Calculated properties

1. cadmium sulfide (CdS) (F-43m), (111) cleavage, split across an interplanar gap of 2.54 Å, exposing cadmium on one face and sulfur on the opposite face: r2SCAN meta-GGA areal density of broken bonds 6.7 per nm², longitudinal stiffness coefficient C_nnnn along the plane normal n 95 GPa
2. strontium oxide (SrO) (Fm-3m), (111) cleavage, split across an interplanar gap of 1.49 Å, exposing strontium on one face and oxygen on the opposite face: r2SCAN meta-GGA areal density of broken bonds 26.0 per nm², longitudinal stiffness coefficient C_nnnn along the plane normal n 168 GPa